compound  symmetry  theory  density [g/cm³]  mean distance to the nearest neighbour [Å]  lattice constant a [Å]  lattice constant c [Å]  mean distance from the Cu site to its 12 nearest neighbours [Å]
Cu3Co  I4/mmm  GGA-PBEsol  9.315  2.494  3.578  6.951  2.506